According to DFT (r2SCAN), orthorhombic platinum silicide (under biaxial strain of +1.5% in the (100) plane) (remark: without LO-TO splitting) has a highest Γ-point phonon frequency of 402 cm^-1.
According to r2SCAN+D3(BJ), rhombohedral CaMgBiCl [R$\bar{3}$m, rhombohedral] (remark: without LO-TO splitting) has a highest Γ-point phonon frequency of 256 cm^-1.